Relaxed structures from a DFT study of the reaction N-SiH2Me* + NH3 → N-SiHMe(NH2)* + H2 (co-reactant's ligand exchange; following N-H* + SiH3Me → N-SiH2Me* + H2; the grafted Si is bonded to one NH of the surface) on β-Si3N4(0001) with 6.0 NH2 and 6.0 NH per nm²

They can include metastable forms, forms that only their symmetry keeps from distorting, and reference structures, such as a clean host or a free molecule. Many lattices were held, and may come from another functional. Learned potentials proposed many of the starting structures, and made any amorphous part.

A slab (1 C, 50 H, 70 N and 46 Si atoms), relaxed in r2SCAN+rVV10 with the first 60 atoms held:
167
Lattice="13.1581 0 0 -6.5791 11.3953 0 0 0 27.5" pbc="T T F"
H 10.907 0.976 6
H 6.859 1.361 6
H 1.971 1.461 6
H 4.328 4.775 6
H 0.28 5.159 6
H 8.55 5.26 6
H -2.251 8.573 6
H 6.859 8.958 6
H 1.971 9.058 6
H 4.546 1.866 6.36
H -0.657 2.727 6.36
H 9.268 3.005 6.359
H -2.033 5.664 6.36
H 5.922 6.525 6.36
H 2.69 6.803 6.359
H 4.546 9.463 6.36
H -0.657 10.323 6.36
H -3.89 10.602 6.359
N 8.772 0 7.197
Si 10.487 0.212 7.197
Si 7.731 1.378 7.197
Si 1.52 2.207 7.197
N -0.203 2.392 7.197
N 4.609 2.426 7.197
N 8.752 2.779 7.197
N 2.193 3.798 7.197
Si 3.908 4.011 7.197
Si 1.152 5.177 7.197
Si 8.099 6.006 7.197
N -1.97 6.225 7.197
N 6.376 6.19 7.197
N 2.173 6.577 7.197
N -4.386 7.597 7.197
Si -2.672 7.809 7.197
Si 7.731 8.975 7.197
Si 1.52 9.804 7.197
N -0.203 9.989 7.197
N 4.609 10.023 7.197
N -4.406 10.375 7.197
N 4.386 0 8.649
N 10.985 1.02 8.649
N 1.97 1.372 8.649
N 6.782 1.406 8.649
Si 5.059 1.591 8.649
Si -1.152 2.42 8.649
Si 9.251 3.586 8.649
N -2.193 3.798 8.649
N 4.406 4.818 8.649
N 0.203 5.205 8.649
N 8.549 5.171 8.649
Si -1.52 5.39 8.649
Si 5.427 6.218 8.649
Si 2.672 7.384 8.649
N 4.386 7.597 8.649
N -2.173 8.617 8.649
N 1.97 8.969 8.649
N 6.782 9.003 8.649
Si 5.059 9.188 8.649
Si -1.152 10.017 8.649
Si -3.908 11.183 8.649
Si 10.492 0.201 10.101
Si 7.738 1.389 10.103
Si 1.505 2.208 10.102
N -0.219 2.392 10.095
N 4.618 2.413 10.095
N 8.76 2.791 10.094
N 2.193 3.799 10.132
Si 3.914 3.998 10.101
Si 1.159 5.189 10.101
Si 8.086 6.006 10.102
N -1.962 6.212 10.095
N 6.361 6.19 10.094
N 2.182 6.589 10.093
N -4.386 7.597 10.132
Si -2.665 7.798 10.101
Si 7.739 8.987 10.102
Si 1.504 9.803 10.103
N -0.22 9.988 10.093
N 4.618 10.01 10.095
N -4.4 10.39 10.095
N 2.193 11.393 10.131
N 4.384 0.003 11.644
N 10.989 1.002 11.554
N 1.951 1.376 11.556
N 6.797 1.419 11.555
Si 5.081 1.588 11.557
Si -1.164 2.408 11.556
Si 9.243 3.599 11.558
N 10.963 3.797 11.648
N 4.411 4.802 11.555
N 0.215 5.222 11.556
N 8.531 5.175 11.556
Si -1.507 5.384 11.556
Si 5.418 6.207 11.555
Si 2.67 7.4 11.552
N 4.388 7.598 11.649
N -2.168 8.601 11.555
N 1.944 8.967 11.559
N 6.796 9.017 11.556
Si 5.076 9.186 11.554
Si -1.165 10.009 11.553
Si -3.912 11.2 11.556
N -0.156 2.422 12.936
N 4.571 2.454 12.939
N 8.744 2.727 12.94
N -2.021 6.25 12.937
N 6.422 6.22 12.938
N 2.196 6.506 12.937
N -0.164 10.029 12.933
N 4.564 10.055 12.934
N -4.404 10.323 12.938
Si 10.473 0.234 13.02
Si 7.717 1.363 13.029
Si 1.537 2.206 13.019
Si 3.901 4.02 13.015
Si 1.145 5.153 13.016
Si 8.116 6.007 13.019
Si -2.683 7.825 13.016
Si 7.724 8.962 13.019
Si 1.528 9.815 13.019
N 2.196 3.795 13.181
N -4.387 7.598 13.184
N 2.192 11.394 13.175
H 4.173 1.82 13.632
H 9.499 2.68 13.626
H -0.498 3.095 13.623
H -2.447 5.616 13.616
H 2.989 6.392 13.575
H 6.084 6.904 13.617
H 4.196 9.418 13.637
H -3.647 10.28 13.622
H -0.499 10.721 13.605
H 1.869 7.916 14.247
N 10.905 1.145 14.419
N 6.737 1.267 14.433
N 2.098 1.376 14.428
N 4.333 4.937 14.42
N 0.144 5.097 14.422
N 8.677 5.175 14.425
N -2.228 8.724 14.424
N 1.981 8.918 14.418
N 6.72 8.894 14.428
H 5.316 5.138 14.55
H -0.532 5.84 14.538
H -1.239 8.924 14.522
H 1.781 0.425 14.561
H 11.886 1.347 14.559
H 8.371 4.22 14.559
H 6.079 9.661 14.582
H 6.089 2.005 14.66
H 7.152 0.814 15.241
H 10.469 0.812 15.27
H 2.022 1.914 15.282
H 3.908 4.602 15.276
H 0.643 4.909 15.282
H 8.613 5.709 15.282
H -2.621 8.363 15.284
H 7.221 8.663 15.276
Si 2.337 9.349 16.025
H 3.608 10.12 16.169
H 3.342 7.154 16.545
H 0.176 10.164 16.62
N 1.146 10.453 16.632
H 1.611 7.153 16.915
C 2.527 7.75 16.973
H 1.343 10.944 17.494
H 2.751 7.922 18.029

A slab (1 C, 50 H, 70 N and 46 Si atoms), relaxed in r2SCAN+rVV10 with the first 60 atoms held:
167
Lattice="13.1581 0 0 -6.5791 11.3953 0 0 0 27.5" pbc="T T F"
H 10.907 0.976 6
H 6.859 1.361 6
H 1.971 1.461 6
H 4.328 4.775 6
H 0.28 5.159 6
H 8.55 5.26 6
H -2.251 8.573 6
H 6.859 8.958 6
H 1.971 9.058 6
H 4.546 1.866 6.36
H -0.657 2.727 6.36
H 9.268 3.005 6.359
H -2.033 5.664 6.36
H 5.922 6.525 6.36
H 2.69 6.803 6.359
H 4.546 9.463 6.36
H -0.657 10.323 6.36
H -3.89 10.602 6.359
N 8.772 0 7.197
Si 10.487 0.212 7.197
Si 7.731 1.378 7.197
Si 1.52 2.207 7.197
N -0.203 2.392 7.197
N 4.609 2.426 7.197
N 8.752 2.779 7.197
N 2.193 3.798 7.197
Si 3.908 4.011 7.197
Si 1.152 5.177 7.197
Si 8.099 6.006 7.197
N -1.97 6.225 7.197
N 6.376 6.19 7.197
N 2.173 6.577 7.197
N -4.386 7.597 7.197
Si -2.672 7.809 7.197
Si 7.731 8.975 7.197
Si 1.52 9.804 7.197
N -0.203 9.989 7.197
N 4.609 10.023 7.197
N -4.406 10.375 7.197
N 4.386 0 8.649
N 10.985 1.02 8.649
N 1.97 1.372 8.649
N 6.782 1.406 8.649
Si 5.059 1.591 8.649
Si -1.152 2.42 8.649
Si 9.251 3.586 8.649
N -2.193 3.798 8.649
N 4.406 4.818 8.649
N 0.203 5.205 8.649
N 8.549 5.171 8.649
Si -1.52 5.39 8.649
Si 5.427 6.218 8.649
Si 2.672 7.384 8.649
N 4.386 7.597 8.649
N -2.173 8.617 8.649
N 1.97 8.969 8.649
N 6.782 9.003 8.649
Si 5.059 9.188 8.649
Si -1.152 10.017 8.649
Si -3.908 11.183 8.649
Si 10.492 0.201 10.103
Si 7.739 1.39 10.103
Si 1.505 2.208 10.102
N -0.219 2.393 10.094
N 4.618 2.413 10.095
N 8.76 2.792 10.095
N 2.193 3.798 10.133
Si 3.914 3.998 10.101
Si 1.158 5.188 10.101
Si 8.086 6.006 10.103
N -1.962 6.212 10.094
N 6.361 6.19 10.094
N 2.182 6.588 10.092
N -4.386 7.597 10.134
Si -2.664 7.798 10.102
Si 7.738 8.987 10.101
Si 1.505 9.803 10.102
N -0.219 9.988 10.093
N 4.617 10.01 10.094
N -4.4 10.389 10.094
N 2.193 11.394 10.132
N 4.385 0.002 11.643
N 10.992 1.003 11.556
N 1.949 1.375 11.556
N 6.798 1.422 11.557
Si 5.08 1.587 11.557
Si -1.164 2.41 11.555
Si 9.245 3.6 11.56
N -2.194 3.799 11.646
N 4.414 4.8 11.556
N 0.215 5.222 11.556
N 8.529 5.174 11.559
Si -1.507 5.386 11.556
Si 5.418 6.206 11.555
Si 2.669 7.399 11.55
N 4.387 7.596 11.646
N -2.168 8.601 11.556
N 1.946 8.967 11.557
N 6.794 9.017 11.556
Si 5.074 9.184 11.553
Si -1.164 10.008 11.554
Si -3.911 11.2 11.554
N -0.156 2.432 12.934
N 4.565 2.45 12.939
N 8.757 2.721 12.941
N 6.422 6.225 12.938
N -2.022 6.251 12.937
N 2.194 6.506 12.933
N -0.159 10.03 12.931
N 4.556 10.048 12.931
N -4.4 10.321 12.937
Si 10.479 0.231 13.024
Si 7.725 1.361 13.025
Si 1.536 2.208 13.018
Si 3.9 4.02 13.016
Si 1.145 5.154 13.015
Si 8.117 6.008 13.021
Si -2.682 7.826 13.02
Si 7.725 8.963 13.015
Si 1.534 9.813 13.018
N 2.196 3.796 13.181
N -4.388 7.599 13.187
N 2.195 11.392 13.181
H 4.151 1.816 13.623
H 9.511 2.668 13.63
H -0.494 3.113 13.616
H -2.444 5.617 13.617
H 2.978 6.411 13.584
H 6.078 6.899 13.622
H 4.177 9.417 13.634
H -3.637 10.267 13.614
H -0.494 10.716 13.611
H 1.792 7.918 14.25
N 10.926 1.121 14.434
N 6.724 1.283 14.426
N 2.097 1.374 14.424
N 4.338 4.93 14.423
N 0.144 5.101 14.421
N 8.677 5.175 14.425
N -2.234 8.73 14.422
N 1.987 8.909 14.412
N 6.719 8.928 14.433
H 1.794 0.417 14.544
H 11.909 1.36 14.494
H 5.323 5.128 14.547
H -0.531 5.845 14.536
H -1.255 8.961 14.533
H 6.106 9.731 14.534
H 6.064 2.03 14.589
H 8.385 4.215 14.554
H 10.642 0.61 15.267
H 7.196 0.994 15.273
H 2.009 1.901 15.283
H 3.925 4.58 15.278
H 0.639 4.913 15.283
H 8.619 5.703 15.286
H -2.64 8.402 15.288
H 7.261 8.788 15.278
H 4.531 9.144 16.09
Si 2.165 9.333 16.055
N 3.806 9.798 16.363
H 1.373 10.533 16.455
H 2.167 6.977 16.79
H 0.53 7.65 16.866
C 1.586 7.868 17.06
H 4.026 10.183 17.273
H 1.708 8.034 18.134

A slab (1 C, 50 H, 70 N and 46 Si atoms), relaxed in r2SCAN+rVV10 with the first 60 atoms held:
167
Lattice="13.1581 0 0 -6.5791 11.3953 0 0 0 27.5" pbc="T T F"
H 10.907 0.976 6
H 6.859 1.361 6
H 1.971 1.461 6
H 4.328 4.775 6
H 0.28 5.159 6
H 8.55 5.26 6
H -2.251 8.573 6
H 6.859 8.958 6
H 1.971 9.058 6
H 4.546 1.866 6.36
H -0.657 2.727 6.36
H 9.268 3.005 6.359
H -2.033 5.664 6.36
H 5.922 6.525 6.36
H 2.69 6.803 6.359
H 4.546 9.463 6.36
H -0.657 10.323 6.36
H -3.89 10.602 6.359
N 8.772 0 7.197
Si 10.487 0.212 7.197
Si 7.731 1.378 7.197
Si 1.52 2.207 7.197
N -0.203 2.392 7.197
N 4.609 2.426 7.197
N 8.752 2.779 7.197
N 2.193 3.798 7.197
Si 3.908 4.011 7.197
Si 1.152 5.177 7.197
Si 8.099 6.006 7.197
N -1.97 6.225 7.197
N 6.376 6.19 7.197
N 2.173 6.577 7.197
N -4.386 7.597 7.197
Si -2.672 7.809 7.197
Si 7.731 8.975 7.197
Si 1.52 9.804 7.197
N -0.203 9.989 7.197
N 4.609 10.023 7.197
N -4.406 10.375 7.197
N 4.386 0 8.649
N 10.985 1.02 8.649
N 1.97 1.372 8.649
N 6.782 1.406 8.649
Si 5.059 1.591 8.649
Si -1.152 2.42 8.649
Si 9.251 3.586 8.649
N -2.193 3.798 8.649
N 4.406 4.818 8.649
N 0.203 5.205 8.649
N 8.549 5.171 8.649
Si -1.52 5.39 8.649
Si 5.427 6.218 8.649
Si 2.672 7.384 8.649
N 4.386 7.597 8.649
N -2.173 8.617 8.649
N 1.97 8.969 8.649
N 6.782 9.003 8.649
Si 5.059 9.188 8.649
Si -1.152 10.017 8.649
Si -3.908 11.183 8.649
Si 10.493 0.201 10.102
Si 7.738 1.389 10.102
Si 1.505 2.208 10.102
N -0.219 2.392 10.095
N 4.617 2.413 10.095
N 8.76 2.792 10.094
N 2.193 3.799 10.131
Si 3.914 3.998 10.101
Si 1.159 5.188 10.101
Si 8.086 6.007 10.102
N -1.962 6.212 10.094
N 6.361 6.19 10.094
N 2.182 6.589 10.093
N -4.386 7.597 10.133
Si -2.664 7.798 10.102
Si 7.738 8.987 10.101
Si 1.505 9.803 10.103
N -0.219 9.989 10.093
N 4.617 10.01 10.094
N -4.4 10.39 10.095
N 2.193 11.394 10.13
N 4.383 0.003 11.645
N 10.994 1.001 11.555
N 1.95 1.376 11.557
N 6.795 1.421 11.555
Si 5.077 1.588 11.557
Si -1.162 2.408 11.557
Si 9.246 3.601 11.557
N -2.193 3.798 11.647
N 4.414 4.799 11.555
N 0.215 5.221 11.556
N 8.532 5.175 11.555
Si -1.506 5.385 11.555
Si 5.418 6.205 11.555
Si 2.67 7.399 11.551
N 4.388 7.596 11.648
N -2.168 8.601 11.556
N 1.946 8.968 11.559
N 6.795 9.017 11.556
Si 5.076 9.184 11.554
Si -1.165 10.009 11.554
Si -3.914 11.199 11.556
N -0.156 2.423 12.938
N 4.571 2.452 12.943
N 8.752 2.726 12.939
N 6.426 6.221 12.935
N -2.02 6.25 12.936
N 2.196 6.507 12.934
N -0.162 10.03 12.932
N 4.56 10.049 12.936
N -4.405 10.322 12.94
Si 10.476 0.23 13.02
Si 7.723 1.363 13.019
Si 1.538 2.208 13.02
Si 3.902 4.021 13.018
Si 1.146 5.155 13.016
Si 8.12 6.008 13.019
Si -2.68 7.825 13.019
Si 7.724 8.96 13.018
Si 1.531 9.817 13.019
N 8.773 0.001 13.167
N 2.197 3.796 13.181
N -4.385 7.599 13.185
H 4.152 1.819 13.626
H 9.511 2.674 13.621
H -0.497 3.099 13.624
H -2.441 5.617 13.618
H 2.984 6.404 13.58
H 6.085 6.898 13.619
H 4.158 9.412 13.62
H -3.644 10.273 13.619
H -0.502 10.706 13.617
H 1.846 7.92 14.228
N 10.91 1.13 14.426
N 6.737 1.277 14.435
N 2.103 1.377 14.425
N 4.338 4.942 14.415
N 0.145 5.102 14.423
N 8.681 5.176 14.424
N -2.23 8.724 14.425
N 2.001 8.918 14.408
N 6.717 8.898 14.431
H -0.529 5.848 14.532
H -1.246 8.926 14.544
H 1.793 0.424 14.559
H 11.888 1.344 14.563
H 6.077 2.025 14.599
H 8.379 4.22 14.557
H 5.32 5.137 14.56
H 6.08 9.677 14.551
H 10.476 0.789 15.276
H 7.249 1.037 15.276
H 2.039 1.913 15.281
H 3.877 4.671 15.273
H 0.651 4.938 15.284
H 8.625 5.709 15.282
H -2.642 8.388 15.286
H 7.244 8.732 15.28
Si 2.146 9.29 16.065
H 4.123 7.968 16.184
H 2.567 10.723 16.166
N 3.277 8.159 16.704
H -0.171 9.847 16.701
H 0.153 8.121 16.95
C 0.574 9.126 17.055
H 3.441 8.085 17.697
H 0.736 9.316 18.122

A slab (1 C, 50 H, 70 N and 46 Si atoms), relaxed in r2SCAN+rVV10 with the first 60 atoms held:
167
Lattice="13.1581 0 0 -6.5791 11.3953 0 0 0 27.5" pbc="T T F"
H 10.907 0.976 6
H 6.859 1.361 6
H 1.971 1.461 6
H 4.328 4.775 6
H 0.28 5.159 6
H 8.55 5.26 6
H -2.251 8.573 6
H 6.859 8.958 6
H 1.971 9.058 6
H 4.546 1.866 6.36
H -0.657 2.727 6.36
H 9.268 3.005 6.359
H -2.033 5.664 6.36
H 5.922 6.525 6.36
H 2.69 6.803 6.359
H 4.546 9.463 6.36
H -0.657 10.323 6.36
H -3.89 10.602 6.359
N 8.772 0 7.197
Si 10.487 0.212 7.197
Si 7.731 1.378 7.197
Si 1.52 2.207 7.197
N -0.203 2.392 7.197
N 4.609 2.426 7.197
N 8.752 2.779 7.197
N 2.193 3.798 7.197
Si 3.908 4.011 7.197
Si 1.152 5.177 7.197
Si 8.099 6.006 7.197
N -1.97 6.225 7.197
N 6.376 6.19 7.197
N 2.173 6.577 7.197
N -4.386 7.597 7.197
Si -2.672 7.809 7.197
Si 7.731 8.975 7.197
Si 1.52 9.804 7.197
N -0.203 9.989 7.197
N 4.609 10.023 7.197
N -4.406 10.375 7.197
N 4.386 0 8.649
N 10.985 1.02 8.649
N 1.97 1.372 8.649
N 6.782 1.406 8.649
Si 5.059 1.591 8.649
Si -1.152 2.42 8.649
Si 9.251 3.586 8.649
N -2.193 3.798 8.649
N 4.406 4.818 8.649
N 0.203 5.205 8.649
N 8.549 5.171 8.649
Si -1.52 5.39 8.649
Si 5.427 6.218 8.649
Si 2.672 7.384 8.649
N 4.386 7.597 8.649
N -2.173 8.617 8.649
N 1.97 8.969 8.649
N 6.782 9.003 8.649
Si 5.059 9.188 8.649
Si -1.152 10.017 8.649
Si -3.908 11.183 8.649
Si 10.492 0.201 10.101
Si 7.738 1.389 10.103
Si 1.505 2.208 10.102
N -0.219 2.392 10.094
N 4.617 2.413 10.095
N 8.76 2.791 10.094
N 2.193 3.799 10.132
Si 3.914 3.998 10.101
Si 1.159 5.189 10.102
Si 8.086 6.006 10.102
N -1.962 6.212 10.095
N 6.361 6.191 10.094
N 2.182 6.59 10.094
N -4.386 7.597 10.133
Si -2.665 7.798 10.101
Si 7.739 8.987 10.101
Si 1.505 9.803 10.103
N -0.22 9.988 10.093
N 4.617 10.01 10.095
N -4.4 10.39 10.095
N 2.193 11.393 10.131
N 4.384 0.003 11.644
N 10.99 1.003 11.553
N 1.951 1.376 11.556
N 6.797 1.419 11.555
Si 5.08 1.588 11.557
Si -1.164 2.408 11.556
Si 9.244 3.6 11.557
N 10.964 3.798 11.648
N 4.411 4.802 11.555
N 0.215 5.222 11.557
N 8.531 5.175 11.556
Si -1.507 5.385 11.556
Si 5.418 6.206 11.555
Si 2.67 7.4 11.553
N 4.388 7.599 11.649
N -2.168 8.601 11.555
N 1.945 8.968 11.561
N 6.796 9.017 11.556
Si 5.077 9.186 11.554
Si -1.166 10.009 11.552
Si -3.912 11.2 11.555
N -0.156 2.423 12.935
N 4.571 2.454 12.938
N 8.746 2.728 12.939
N 6.422 6.22 12.938
N -2.02 6.25 12.937
N 2.195 6.509 12.938
N -0.165 10.03 12.932
N 4.564 10.056 12.934
N -4.404 10.323 12.939
Si 10.473 0.234 13.019
Si 7.717 1.365 13.029
Si 1.538 2.207 13.018
Si 3.901 4.02 13.015
Si 1.146 5.155 13.016
Si 8.117 6.007 13.019
Si -2.682 7.824 13.016
Si 7.724 8.961 13.019
Si 1.527 9.817 13.02
N 8.772 0 13.176
N 2.196 3.796 13.181
N -4.387 7.598 13.184
H 4.174 1.82 13.632
H 9.502 2.68 13.624
H -0.499 3.096 13.622
H -2.443 5.616 13.617
H 2.986 6.399 13.579
H 6.084 6.902 13.618
H 4.199 9.419 13.638
H -3.645 10.278 13.621
H -0.501 10.72 13.606
H 1.851 7.923 14.266
N 10.907 1.147 14.417
N 6.737 1.272 14.434
N 2.096 1.376 14.427
N 4.336 4.933 14.422
N 0.147 5.099 14.424
N 8.677 5.175 14.426
N -2.228 8.724 14.424
N 1.973 8.925 14.426
N 6.719 8.893 14.428
H -0.525 5.845 14.546
H -1.24 8.92 14.528
H 1.782 0.423 14.556
H 11.889 1.344 14.556
H 8.372 4.22 14.56
H 5.32 5.13 14.552
H 6.078 9.661 14.579
H 6.093 2.015 14.656
H 7.168 0.843 15.247
H 10.47 0.817 15.268
H 2.017 1.911 15.283
H 3.911 4.595 15.276
H 0.647 4.904 15.282
H 8.616 5.71 15.282
H -2.633 8.372 15.282
H 7.22 8.666 15.277
Si 2.36 9.369 16.023
H 3.646 10.119 16.139
H 3.312 7.15 16.532
H 0.216 10.227 16.612
N 1.193 10.493 16.64
H 1.601 7.214 16.985
C 2.539 7.78 16.988
H 1.392 10.954 17.518
H 2.821 7.964 18.029

A slab (1 C, 50 H, 70 N and 46 Si atoms), relaxed in r2SCAN+rVV10 with the first 60 atoms held:
167
Lattice="13.1581 0 0 -6.5791 11.3953 0 0 0 27.5" pbc="T T F"
H 10.907 0.976 6
H 6.859 1.361 6
H 1.971 1.461 6
H 4.328 4.775 6
H 0.28 5.159 6
H 8.55 5.26 6
H -2.251 8.573 6
H 6.859 8.958 6
H 1.971 9.058 6
H 4.546 1.866 6.36
H -0.657 2.727 6.36
H 9.268 3.005 6.359
H -2.033 5.664 6.36
H 5.922 6.525 6.36
H 2.69 6.803 6.359
H 4.546 9.463 6.36
H -0.657 10.323 6.36
H -3.89 10.602 6.359
N 8.772 0 7.197
Si 10.487 0.212 7.197
Si 7.731 1.378 7.197
Si 1.52 2.207 7.197
N -0.203 2.392 7.197
N 4.609 2.426 7.197
N 8.752 2.779 7.197
N 2.193 3.798 7.197
Si 3.908 4.011 7.197
Si 1.152 5.177 7.197
Si 8.099 6.006 7.197
N -1.97 6.225 7.197
N 6.376 6.19 7.197
N 2.173 6.577 7.197
N -4.386 7.597 7.197
Si -2.672 7.809 7.197
Si 7.731 8.975 7.197
Si 1.52 9.804 7.197
N -0.203 9.989 7.197
N 4.609 10.023 7.197
N -4.406 10.375 7.197
N 4.386 0 8.649
N 10.985 1.02 8.649
N 1.97 1.372 8.649
N 6.782 1.406 8.649
Si 5.059 1.591 8.649
Si -1.152 2.42 8.649
Si 9.251 3.586 8.649
N -2.193 3.798 8.649
N 4.406 4.818 8.649
N 0.203 5.205 8.649
N 8.549 5.171 8.649
Si -1.52 5.39 8.649
Si 5.427 6.218 8.649
Si 2.672 7.384 8.649
N 4.386 7.597 8.649
N -2.173 8.617 8.649
N 1.97 8.969 8.649
N 6.782 9.003 8.649
Si 5.059 9.188 8.649
Si -1.152 10.017 8.649
Si -3.908 11.183 8.649
Si 10.492 0.201 10.102
Si 7.737 1.385 10.102
Si 1.504 2.208 10.102
N -0.221 2.393 10.096
N 4.616 2.413 10.095
N 8.76 2.79 10.095
N 2.192 3.798 10.131
Si 3.914 3.997 10.101
Si 1.16 5.189 10.101
Si 8.087 6.012 10.098
N -1.961 6.212 10.095
N 6.362 6.19 10.093
N 2.183 6.589 10.093
N -4.385 7.601 10.128
Si -2.664 7.799 10.102
Si 7.739 8.989 10.101
Si 1.505 9.802 10.104
N -0.22 9.988 10.094
N 4.619 10.01 10.095
N -4.401 10.391 10.095
N 2.193 11.391 10.123
Si 9.245 3.608 11.547
N 4.382 0.003 11.643
N 10.987 1.002 11.557
N 1.948 1.376 11.557
N 6.795 1.415 11.552
Si 5.079 1.587 11.556
Si -1.166 2.404 11.559
N 4.413 4.799 11.556
N 0.218 5.222 11.557
N 8.541 5.186 11.551
Si -1.503 5.386 11.556
Si 5.418 6.204 11.553
Si 2.671 7.401 11.552
N 4.389 7.596 11.646
N -2.168 8.601 11.556
N 1.944 8.968 11.563
N 6.798 9.014 11.557
Si 5.078 9.184 11.554
Si -1.166 10.01 11.554
Si -3.913 11.2 11.556
N -2.194 3.799 11.652
N -0.157 2.426 12.941
N 4.58 2.452 12.944
N 8.715 2.746 12.923
N 6.423 6.217 12.936
N -2.015 6.254 12.936
N 2.203 6.506 12.938
N -0.166 10.033 12.932
N 4.57 10.052 12.934
N -4.404 10.322 12.939
Si 10.468 0.219 13.024
Si 7.713 1.364 13.026
Si 1.539 2.207 13.021
Si 3.905 4.017 13.018
Si 1.15 5.156 13.015
Si 8.117 6.013 13.013
Si -2.676 7.829 13.022
Si 7.725 8.961 13.021
Si 1.526 9.82 13.024
N 8.768 0.009 13.14
N 2.198 3.794 13.18
N -4.381 7.598 13.185
H 4.18 1.818 13.637
H -0.487 3.115 13.619
H -2.399 5.618 13.634
H 3 6.384 13.57
H 6.087 6.902 13.615
H 4.198 9.423 13.644
H -3.643 10.276 13.619
H -0.513 10.701 13.622
H 9.303 2.958 13.718
H 1.936 7.933 14.202
N 2.1 1.374 14.425
N 4.331 4.937 14.418
N 0.148 5.099 14.424
N 8.645 5.173 14.442
N -2.234 8.724 14.429
N 2.001 8.934 14.418
N 6.721 8.89 14.429
N 10.993 0.914 14.519
H 11.965 1.207 14.509
N 6.78 1.272 14.46
H 1.796 0.418 14.55
H 5.307 5.162 14.556
H -0.49 5.872 14.566
H -1.255 8.931 14.576
H 6.077 9.657 14.579
H 6.108 1.983 14.703
H 8.142 4.323 14.666
H 10.44 1.669 14.905
H 7.25 0.847 15.256
H 2.025 1.901 15.285
H 3.894 4.63 15.277
H 0.652 4.885 15.275
H 8.668 5.778 15.254
H -2.679 8.424 15.286
H 7.221 8.667 15.28
H 3.107 11.254 15.944
Si 1.892 9.234 16.101
N 2.266 10.89 16.391
H 4.025 8.074 16.577
H 2.662 6.955 16.699
H 0.514 9.045 16.661
C 2.994 7.974 16.934
H 2.212 11.215 17.347
H 2.992 8.082 18.023
